Computed values

With r2SCAN+rVV10, we obtain for C6H4BF3N2Se (P-1) an elastic constant C45 of 2.2 GPa, an elastic constant C46 of -1.7 GPa and an elastic constant C56 of -3.4 GPa.
Calculations on Zn6Ga5 intermetallic (C2/m) with r²SCAN yield an E_form of 0.10 eV/atom.
With r²SCAN, we obtain for Sr2AgIn7 intermetallic (P-4m2) an ε1 at 633 nm of -4.7 and an imaginary part of the dielectric function at 633 nm of 27.
Calculations on Ca2LaMn3O9 (calcium lanthanum manganese oxide) (Pnma) with r2SCAN+U yield an average QTAIM atomic volume of Ca of 11.3 Å^3, an average QTAIM atomic volume of La of 16.5 Å^3, an average QTAIM atomic volume of Mn of 6.8 Å^3 and an average QTAIM atomic volume of O of 11.7 Å^3.
With r²SCAN, we obtain for V12CoAl3 intermetallic (Pmmm) an average Bader charge of V of 0.23 e, an average Bader charge of Co of -1.56 e and an average Bader charge of Al of -0.39 e.
Calculations on RbSrTaS4 (rubidium strontium tantalum sulfide) (P21/m) with r2SCAN+rVV10 yield a me* (DOS) of 1.8 m0, an effective density of states in the conduction band at 300 K of 6e+19 cm⁻³, an energy separation between the two lowest conduction bands of 0.28 eV, a mh* of 1.4 m0, a mdh* of 3.9 m0 and a 300 K effective density of valence-band states NV of 1.9e+20 cm⁻³.
Calculations on V2RuGa intermetallic (Immm) with r²SCAN yield a V 3d PDOS at EF (states/eV/V atom) of 1.18, a Ru 4d PDOS at EF (states/eV/Ru atom) of 0.79, a Ga 4s PDOS at EF (states/eV/Ga atom) of 0.020 and a Ga 4p PDOS at EF (states/eV/Ga atom) of 0.14.
With r²SCAN, we obtain for GdBiO3 (gadolinium bismuth oxide) (R-3) a size of the Bi NMR quadrupolar coupling CQ of 436 MHz, a position of the highest-frequency peak in the bismuth NQR spectrum of 72.6 MHz, a Vzz at the O nucleus of 4.36 ×10²¹ V/m², an asymmetry parameter of the electric field gradient at O of 0.64, a size of the O NMR quadrupolar coupling CQ of 2.70 MHz and a position of the highest-frequency peak in the oxygen NQR spectrum of 0.758 MHz.
With r²SCAN, we obtain for Ba3Ir2Sn4 (C2/m) an average QTAIM atomic volume of Ba of 29.0 Å^3, an average QTAIM atomic volume of Ir of 27.6 Å^3 and an average QTAIM atomic volume of Sn of 32.4 Å^3.
Calculations on Y3Rh4B4C3 (I4/mmm) with r²SCAN yield a resistivity × MFP, worst axis of 26.7 ×10⁻¹⁶ Ω m².
With r2SCAN shifted to the HSE06 gap, we obtain for LiMgAlF6 (lithium magnesium aluminum fluoride) (P321) an ordinary refractive index at 589 nm of 1.39 and an index of refraction along c at a wavelength of 589 nm of 1.38.
With r²SCAN, we obtain for Ca2Ni3CuAs4 (calcium nickel copper arsenide) (P-4m2) a Ca 3d PDOS at EF (states/eV/Ca atom) of 0.16, a Ni 3d PDOS at EF (states/eV/Ni atom) of 0.50, a Cu 3d PDOS at EF (states/eV/Cu atom) of 0.13, an As 4s PDOS at EF (states/eV/As atom) of 0.031 and an As 4p PDOS at EF (states/eV/As atom) of 0.30.